Calculated properties

MgSb4Se7 [P-3m1], temperature: 900, bands: hse06, carriers: holes, doping: 19 / perturbation theory (r²SCAN) / ε_∞ (AMSET input): 17.1
K2ZrTe3 [P21/c] / perturbation theory (r²SCAN) / ε_∞ (AMSET input): 10.3
Sr3Al2As4 [C2/c] / perturbation theory (r²SCAN) / ε_∞ (AMSET input): 8.0
Ba2CuScO4 [#123] / perturbation theory (r²SCAN+U) / ε_∞ (AMSET input): 4.4
InSiS3 [#162] / perturbation theory (r²SCAN) / ε_∞ (AMSET input): 5.9
Ag2MgSiSe4 [#82], temperature: 600, bands: hse06, carriers: electrons, doping: 19 / perturbation theory (r²SCAN) / ε_∞ (AMSET input): 6.2
CuGa3As2Te2 [C2], temperature: 600, bands: hse06, carriers: electrons, doping: 19 / perturbation theory (r²SCAN) / ε_∞ (AMSET input): 12.9
BiScO4 [#13] / perturbation theory (r²SCAN) / ε_∞ (AMSET input): 5.4
BaYCuTe3 [#63] / perturbation theory (r²SCAN) / ε_∞ (AMSET input): 8.1
La6UO12 [#148] / perturbation theory (r²SCAN) / ε_∞ (AMSET input): 4.3
cerussite (lead(II) carbonate) [#62] / perturbation theory (r²SCAN) / ε_∞ (AMSET input): 3.9
Ga2AlTe3 [#12] / perturbation theory (r²SCAN) / ε_∞ (AMSET input): 8.0
Ag2InAlO4 [#164] / perturbation theory (r²SCAN) / ε_∞ (AMSET input): 5.2
Sr3SbBr3 [Pm-3m] / perturbation theory (r²SCAN) / ε_∞ (AMSET input): 4.3
Ga4Sb3As [P-43m], temperature: 900, bands: hse06, carriers: electrons, doping: 19 / perturbation theory (r²SCAN) / ε_∞ (AMSET input): 15.0
Hf3Ni3Sb4 [#220] / perturbation theory (r²SCAN) / ε_∞ (AMSET input): 28.1
Zn2TeS [R3m] / perturbation theory (r²SCAN) / ε_∞ (AMSET input): 6.8
Cd2GeSiAs4 [#82] / perturbation theory (r²SCAN) / ε_∞ (AMSET input): 12.6
Pb2TeS [R-3m] / perturbation theory (r²SCAN) / ε_∞ (AMSET input): 17.8
CdBe2Se3 [Fdd2] / perturbation theory (r²SCAN) / ε_∞ (AMSET input): 6.0
wolframite-type scandium orthotantalate / perturbation theory (r²SCAN) / ε_∞ (AMSET input): 4.7
BaAu2P4 [Fddd] / perturbation theory (r²SCAN) / ε_∞ (AMSET input): 11.3
Y2TeSe2 [#71] / perturbation theory (r²SCAN) / ε_∞ (AMSET input): 6.8
PbAl2Te4 [P4/nbm] / perturbation theory (r²SCAN) / ε_∞ (AMSET input): 10.1